DFT results

formula & symmetry & method & remark & result \\
\hline
In₂Pt₉La & No. 166 & DFT-r2SCAN & - & Pt–Pt nearest-neighbor distance 2.62 angstrom; Pt–In nearest-neighbor distance 3.07 angstrom; La–Pt nearest-neighbor distance 3.13 angstrom \\
AlPd₄La₂Si₃ & No. 115 & DFT-r2SCAN & metallic, and in good metals electrons carry most of the heat & B/G ratio 2.70; compressional wave velocity 5.06 km s⁻¹; transverse sound velocity 2.52 km s⁻¹; vm 2.82 km s⁻¹; Debye temperature 317 K; κL,min 0.80 W/m-K \\
CuGe2As3 & Imm2 & DFT-HSE06 & - & calculated VBM–CBM gap 0.00 eV \\
C15H15BrN2O3 & P-1 & r2SCAN+rVV10 & - & per-atom electron population of the occupied N(2p) states 3.2; band center ε_2p − E_VBM of occupied N states -4.86 eV; per-atom electron population of the occupied Br(4p) states 5.0; band center ε_4p − E_VBM of occupied Br states -2.35 eV \\
ZnAgHf₂ & No. 99 & DFT-r2SCAN & - & DOS at EF 0.30 per eV per atom \\
TaEuBa₂O₆ & No. 148 & DFT-r2SCAN & - & magnitude of the Ta quadrupole coupling constant 35.7 MHz; highest Ta NQR frequency 7.64 MHz; electric field gradient Vzz at O 0.73 ×10²¹ V/m²; quadrupole asymmetry parameter for oxygen 0.53; magnitude of the O quadrupole coupling constant 0.452 MHz; highest O NQR frequency 0.129 MHz \\
C4H4O3N2 & P-1 & r2SCAN+rVV10 & - & conduction-band effective mass 2.50 m_0 \\
C₁₆H₁₆O₃ & No. 2 & r2SCAN+rVV10 & - & distance to the convex hull 347 meV atom⁻¹; E_coh 4.86 eV atom⁻¹; mass density 1.35 g/cm³ \\
VW2Ru9 & P4/mmm & DFT-r2SCAN & - & orbital-resolved DOS at EF for V 3d (eV⁻¹ per V atom) 0.82; orbital-resolved DOS at EF for W 5d (eV⁻¹ per W atom) 0.44; orbital-resolved DOS at EF for Ru 4d (eV⁻¹ per Ru atom) 0.88 \\
InNiGe & No. 216 & DFT-r2SCAN & - & Im ε_inter at ħω = 3 eV 9.9; Im ε_inter at ħω = 5 eV 11 \\
Cd₃GeBr₈ & No. 166 & r2SCAN+rVV10 & - & formation energy per atom -0.92 eV atom⁻¹ \\
ZnRhF6 & R-3 & DFT-r2SCAN & - & Rh–F nearest-neighbor distance 1.92 angstrom; Zn–F nearest-neighbor distance 2.02 angstrom \\
ScCuBi₂S₅ & No. 36 & DFT-r2SCAN & - & effective electron mass in the a direction 0.26 m_0; conduction-band effective mass along b 0.39 m_0; effective electron mass in the c direction 0.84 m_0 \\
Hf₂BN & No. 63 & DFT-r2SCAN & - & Im ε_inter at ħω = 3 eV 12; Im ε_inter at ħω = 5 eV 5.7 \\
CrMn₄O₈ & No. 12 & r2SCAN+U & - & linear pressure coefficient of Eg -57.4 meV/GPa; calculated dE_g/d ln V 5.08 eV; calculated hydrostatic deformation potential of the lowest direct gap (dE/d ln V) 4.71 eV; d(log moment)/d(log volume) 0.17; hydrostatic bulk modulus 88.4 GPa \\
Yb₂BaSe₄ & No. 62 & r2SCAN+rVV10 & - & orbital-resolved DOS at EF for Ba 5d (eV⁻¹ per Ba atom) 0.056; orbital-resolved DOS at EF for Yb 5d (eV⁻¹ per Yb atom) 0.050; orbital-resolved DOS at EF for Yb 4f (eV⁻¹ per Yb atom) 2.24; orbital-resolved DOS at EF for Se 4p (eV⁻¹ per Se atom) 0.47 \\